HCOOH* → COOH* + H* on Ru(0001) with 1.3 chd per nm², 1.59 nm² cell, chd: 1,3-cyclohexadiene
functional: r2SCAN+rVV10//rev-vdW-DF2
remark: the same calculation in rev-vdW-DF2 missed its lab check on clean surfaces' barriers; the search may have missed a lower arrangement of the layer; the clean surface's cell may differ in width
coverage-induced shift of the transition-state energy from its clean-surface value, both relative to the gas phase: 0.03 eV

reaction Al(CH3)3* → Al(CH3)2* + CH3* on Rh(111) precovered with 1.3 hfac per nm², 1.57 nm² cell, hfac: hexafluoroacetylacetonate
functional: rev-vdW-DF2
remark: this method missed its lab check on clean surfaces' barriers
transition-state energy relative to the gas-phase reactant: -2.26 eV

amorphous In-Ga-Zn oxide (In:Ga:Zn = 1:1:2), O atom (neighbours Ga at 1.85 Å (which has 4 O), Ga at 1.92 Å (4 O), In at 2.10 Å (6 O); 2.37 Å from the defect) at interstitial H (charge -1; as H on metal; nearest metals Ga at 1.7 Å, Zn at 1.8 Å, Zn at 2.3 Å, Ga at 2.4 Å and Ga at 3.5 Å)
functional: HSE06 on r2SCAN geometries
remark: such values missed their lab check; a learned potential made the glass; usually not the lowest form at this charge
¹⁷O quadrupolar coupling constant C_Q: 5.49 MHz
asymmetry parameter η of the electric field gradient tensor: 0.39

Hf₀.₂₅Zr₀.₇₅O₂:Al (Pca2₁, 6.25% cation-site substitution, 1.56% of O sites vacant for charge balance), zero stress, single Zr₂₃Hf₇Al₂O₆₃ SQS cell, homogeneous polarization switching with polar and spacer layers interchanged
functional: PBEsol
remark: not checked against measurements
barrier height for polarization switching: 33.4 meV per formula unit
reaction energy of polarization switching, E_final − E_initial, without dopant rearrangement: 24.7 meV per formula unit
Psp (half the switching charge along c): 41.8 μC cm⁻²

amorphous Ga-Zn oxide (Ga:Zn = 1:5), O atom (bonded to 1 Ga and 3 Zn; 2.86 Å from the defect) at an O vacancy holding one H (charge +1; as H on metal; the missing O was bonded to 4 Zn; nearest metals Zn at 1.9 Å, Zn at 2.0 Å, Zn at 2.0 Å, Zn at 2.4 Å and Zn at 3.1 Å)
functional: LAK on r2SCAN geometries
remark: such values missed their lab check; a learned potential made the glass
¹⁷O quadrupolar coupling constant C_Q: 3.11 MHz

one Zr atom replacing one Si atom 0.4 Å under the Si-terminated (101̄2) face of TaSi₂
functional: rev-vdW-DF2
remark: this method missed its lab check on pure metals
substitution energy of Zr for Si relative to bulk Zr and bulk Si: 0.58 eV
energy of segregation from the corresponding site 4.2 Å deep to this site (negative if favorable): -1.14 eV

R3m-phase InGaZnO₄ doped on the Zn site at Sn/(Sn + Zn) = 25 at.% (3.1×10²¹ Sn atoms/cm³), Ga and Zn on separate crystal planes, periodically arranged neutral dopants, cell fixed to the undoped r2SCAN one, site point group m, spin-orbit interaction omitted
functional: TASK on r2SCAN geometries
remark: not checked against measurements; the host is distorted throughout the cell; another form is close in energy, and other methods may prefer it; one dopant per cell can't show mixed charge states
host-band free-carrier density normalised to the dopant density: 0.00

chlorine-terminated silicon (111) with one Si-Cl bond per top-layer atom, etch step (*Si)3SiCl + H2O(g) → (*Si)3Si(OH) + HCl(g) (H2O replacing Cl), cell area 1.15 nm²
functional: HSE06-D3(BJ)//r2SCAN+rVV10 with a ωB97M-V cluster correction
remark: r2SCAN+rVV10 missed its lab check on barriers
activation barrier relative to the adsorbed reactants: 1.18 eV
transition-state energy minus the sum of the isolated reactant energies: 1.08 eV
reverse activation energy relative to the adsorbed products: 1.17 eV
effective activation energy Ea,eff (largest rise from any state to any subsequent state, desorption included): 1.18 eV

cubic rocksalt (B1) GaN with magnesium and tin substituting 4.17% and 4.17% of the cations, respectively, fully relaxed Ga₄₄Mg₂Sn₂N₄₈ supercell, one special quasi-random structure
functional: r2SCAN+rVV10
remark: this method missed its lab check
ΔE vs. wurtzite (B4): 808.0 meV per formula unit

Ti at the fcc Ir Σ9 (114)[11̄0] symmetric tilt GB, one solute per 1.25 nm² of GB, occupying the most loosely packed Ir site
functional: r2SCAN
remark: this method missed its lab check
segregation energy relative to a substitutional site in bulk Ir (negative = favorable segregation): -0.41 eV

hydroxylated β-Ga2O3(010), with 5.8 terminal OH and 5.8 bridging OH per nm², reaction O-H* + Ga(acac)3 → O-Ga(acac)2* + Hacac (first ligand exchange), 1.37 nm² cell
functional: r2SCAN+rVV10
remark: a bond of the adsorbed molecule has already changed; that state lies past the path's highest saddle
ZPE correction to the adsorption energy of the unreacted adsorbed state: -0.02 eV

GeTe (germanium telluride) (R3m), polar rhombohedral structure, in compression along [2-1-10], other stresses relaxed
functional: r2SCAN
volumetric strain (expansion positive) under 0.8% compressive strain: -0.3 %
volumetric strain (expansion positive) under 2% compressive strain: -0.6 %
volumetric strain (expansion positive) under 4% compressive strain: -0.6 %
volumetric strain (expansion positive) under 6% compressive strain: -0.4 %
volumetric strain (expansion positive) under 8% compressive strain: 0.1 %
volumetric strain (expansion positive) under 10% compressive strain: 0.6 %

m-hafnium oxide, pair made of Nb substituting for Hf and In substituting for Hf (Nb(Hf)–In(Hf)), M_tot = 0 μ_B at q = 0, M_tot = 1 μ_B at q = -1
functional: r2SCAN
remark: the host also self-traps holes; such barriers missed their lab check, and real ones can be far lower
ΔEb for hole capture, q = -1 (classical, from potential energy curves along the configuration coordinate): 2.12 eV
nonradiative hole capture barrier in the Marcus approximation, charge state -1 before capture: 1.94 eV

VN (vanadium nitride) (P6̄m2), vacancy-mediated Ge diffusion, replacing vanadium, with a vanadium-site vacancy as its partner
functional: PBEsol on r2SCAN geometries
remark: not checked against measurements; a structure wasn't relaxed in its final electronic state; activation energies built on it missed their lab check
migration energy in the (001) plane: 2.76 eV
upper bound on the migration barrier for three-dimensional diffusion: 3.00 eV
highest saddle-point energy for solute jumps, relative to the most stable solute–vacancy pair: 0.46 eV

SiC (silicon carbide) (F4̄3m), Na interstitial at the Si-core 90° Shockley partial dislocation, Burgers vector 1/6⟨112⟩, line along ⟨110⟩, glide plane (111), core structure: glide set, with the double-period reconstruction, one defect per 12.3 Å of line
functional: HSE06 on r2SCAN geometries
remark: not checked against measurements
most stable charge state at the dislocation core with the Fermi level at mid-gap: 1 e
equilibrium charge state q in the bulk for EF = E_VBM + Eg/2: 1 e

amorphous SiOCN with 11 at.% H (Si₄₀O₄₀N₁₈C₁₀H₁₄ model), reaction Si-O + H2S → Si-SH + H-O of one molecule with one Si-O bond, reaction product at one 1.63 Å bond chosen for a low-energy saddle point, where the attacked Si had 4 O neighbours and the leaving O had 2 Si, its other bond lying at 144° to this one
functional: r2SCAN+rVV10
remark: the glass is a bond-switching model
Bader effective charge of the Si being attacked: 3.13 e
partial charge (Bader) on the leaving O: -1.46 e
Bader charge of the molecule-derived S: -0.69 e
atoms-in-molecules (AIM) net charge of the transferred hydrogen: 0.63 e

tetragonal rutile tin dioxide, Ag substituting for Sn (Ag(Sn)), charge -1, spin 1, about D2h symmetry, nucleus: Sn with 6 O at 2.02 to 2.08 Å, 3.72 Å from the atom with the most spin, mean of 4 alike
functional: HSE06
N↑ − N↓ in the atom's Voronoi cell: 0.002 electrons
net p-electron spin within the atom's projector augmented-wave sphere: 0.001 electrons
Nd↑ − Nd↓ in the atom's PAW sphere: 0.002 electrons
Nf↑ − Nf↓ in the atom's PAW sphere: 0.001 electrons

zircon-type hafnium silicate, pair made of F substituting for O and Al substituting for Si (F(O)–Al(Si)), lowest-energy configuration for each charge state
functional: HSE06
remark: not checked against measurements
ΔV_rel (q = +1, EF = EV): 5.1 Å^3
relaxation volume ΔV_rel of the +1 charge state, Fermi energy at the conduction band edge: 9.0 Å^3

β-ZrF₄(1̄11) slab, reaction ZrH* + 3 F* → Zr vacancy + ZrHF3(g) at a top Zr atom (originally bonded to 6 F), 1.80 nm² supercell
functional: r2SCAN+rVV10
remark: not checked against measurements
desorption energy of the etching product: 2.61 eV

low-density a-InGaZnO₄ model with ρ = 4.75 g·cm⁻³, O atom (neighbours Ga at 1.84 Å (which has 4 O), In at 2.12 Å (3 O), Zn at 2.13 Å (4 O), In at 2.21 Å (6 O); 3.18 Å from the defect) at an O vacancy holding one H (charge -1; as H on metal; the missing O was bonded to 3 In; nearest metals In at 1.7 Å, In at 1.7 Å, In at 2.2 Å, Zn at 3.1 Å and Zn at 3.3 Å)
functional: LAK ΔSCF on r2SCAN geometries
remark: not checked against measurements; a learned potential made the glass; it may ionize in a larger cell; metals trap two of the electrons, and in HSE06 such forms are almost never as stable as charge +1; without the cell's charged background, about 0.2 eV higher per unit of positive charge
O 1s XPS binding energy shift vs. the mean over O atoms in the defect-free film: -0.57 eV

reaction SiH₂(SiH₃)-SiH₃ + OH⁻ (Si-Si cleavage, aqueous, Si cluster model), 4 additional explicit water molecules, 1 M etchant, associative mechanism
functional: ωB97M-V/SMD//B3LYP-D4
remark: this method missed its lab check
ΔG(separated reactants → reactant complex) at 25 °C: 27.1 kJ/mol
G(TS1) − G(separated reactants) for Si–O formation at 25 °C: 45.8 kJ/mol
Gibbs free energy of the first intermediate (adduct) relative to the separated reactants at 25 °C: 33.8 kJ/mol
free energy of the second transition state (Si–Si bond breaking) with respect to the isolated reactants at 25 °C: 48.1 kJ/mol
Gibbs free energy of the second intermediate (bond cleaved, new group on the central atom) relative to the separated reactants at 25 °C: 33.5 kJ/mol
ΔG(separated reactants → H-transfer TS3) at 25 °C: 39.0 kJ/mol

amorphous InGaO_x (In/Ga = 1/5), Ga atom (bonded to 4 O at 1.79 to 1.92 Å), quenched sample no. 5, free of defects
functional: LAK on r2SCAN geometries
remark: such values missed their lab check; a learned potential made the glass
⁷¹Ga C_Q: 23.6 MHz

amorphous GaZnO_x (Ga/Zn = 5/1), O atom (bonded to 3 Ga at 1.89 to 1.92 Å), quenched sample no. 8, free of defects
functional: r2SCAN with semicore states
remark: such values missed their lab check; a learned potential made the glass
¹⁷O quadrupolar coupling constant C_Q: 5.83 MHz

an O vacancy near the interface of SiO2 on relaxed Si0.25Ge0.75(001), 4.4 Å into the amorphous SiO2 from interface 2, at a site bonded to 2 Si
functional: HSE06
remark: one site in one model
M_tot (spin) for charge state 0: 0.00 μB
d(Si–Si), shortest across the vacancy in the 0 charge state: 2.36 angstrom

bare W(110), F atom (in F3W; bonded to W, and to W of the surface; one of 2 alike) of the adsorbed product of the step WF4* → WF3* + F* (earlier: WF6 dissociates at its bond to F, then the fragment gives F to the face), coverage 0.88 per nm²
functional: r2SCAN ΔSCF on r2SCAN+rVV10 geometries
remark: not checked against measurements; the product may have lower forms
F 1s binding energy shift relative to F bonded to W in gas-phase WF₆ (work function of the adsorbate-free surface added): -3.86 eV
F 1s BE shift, initial-state part (adsorbate-free surface WF added, reference: F bonded to W in gas-phase WF₆): -0.93 eV
F 1s BE shift due to final-state effects, referenced to F bound to W in WF₆ vapor (WF of the adsorbate-free surface added to the BE): -2.93 eV

substitutional Zn on an Hf site near the amorphous HfO₂/amorphous InGa₃Zn₂O₈ interface, 1.0 Å deep in the a-HfO₂ layer measured from interface 1, bonded to 5 O
functional: HISS
remark: one site in one model; shallow levels aren't counted
equilibrium trap charge state with EF at Ev of a-InGa₃Zn₂O₈: 1 e
equilibrium charge state at EF = EC in a-InGa₃Zn₂O₈: -2 e

bixbyite indium oxide, pair made of N substituting for O and Mo substituting for In (N(O)–Mo(In)), charge +2, C1 symmetry, local vibrational mode: the 3rd highest of 4 found about its light atoms, mostly of atoms other than the defect's N, in a phonon gap
functional: r2SCAN
mode kinetic energy fraction on O at 2.73 Å from the defect's N: 0.14
fraction of the mode's kinetic energy on a Mo atom 1.75 Å from the defect's N atom: 0.14
fractional contribution to the mode kinetic energy from an O atom in the neighbourhood of the defect: 0.13
fraction of the mode's kinetic energy localized on the defect's N atom: 0.05
mode kinetic energy fraction on O at 2.64 Å from the defect's N: 0.05

layered hexagonal (held flat) GaN with Mg on 16.7% of the cation sites and Hf on 16.7% of the cation sites, clamped to the wurtzite phase's (0001) plane at 0% biaxial strain, one quasi-random Ga32Mg8Hf8N48 cell
functional: r2SCAN+rVV10
unit-cell volume per cation site: 22.68 Å^3
lattice parameter ratio c/a: 1.487
mean in-plane stress (tensile positive): -19.3 GPa

initially bare Mo(211), after adsorbing 16.5 Br per nm², removal of one surface atom as MoBr5(g), 0.97 nm² cell
functional: rev-vdW-DF2//r2SCAN+rVV10
remark: not checked against measurements; a rebuilt layer, which a real surface needn't reach; an upper bound
E_removal (easiest site found, any ligands from the surface): 1.86 eV

silicon at the coincidence-lattice interface between the (111) face of Ir and the (001) face of TiN, substituting on the most open Ir site, one solute atom per 1.02 nm², matched at 16:11 surface cells, rotated by 4.3°, TiN strained by 3.6% and 0.3%
functional: r2SCAN
remark: not checked against measurements; an idealized interface, with no sites tried inside the TiN
segregation energy relative to a substitutional site in bulk Ir (negative = favorable segregation): -0.14 eV

wurtzite GaN (P63mc), Fe on Ga's site next to Zn on Ga's site, charge -1, spin 5/2, about Cs symmetry, nucleus: Ga with 4 N at 1.91 to 1.96 Å, 3.16 Å from the atom with the most spin, mean of 2 alike
functional: r2SCAN on HSE06 geometries
CQ(⁶⁹Ga): -9.38 MHz
N↑ − N↓ in the atom's Voronoi cell: 0.015 electrons

zinc-blende gallium arsenide, pair made of an interstitial Li atom and Be substituting for Ga (Liᵢ–Be(Ga)), charge 0, C3v symmetry, local vibrational mode: the 2nd highest of 4, 2-fold degenerate
functional: r2SCAN
remark: may depend on the cell's size and k-points
ω_harm: 411 cm^-1
vibrational frequency in the harmonic approximation with lithium-6 rather than lithium-7 in the defect centre: 414 cm^-1